formula, space group, method, theoretical bandgap energy [eV]
InHg₂AgSe₂S₂, Pc, HSE06, 0.7
Co₂P, Fm3̄m, MS0, 0.0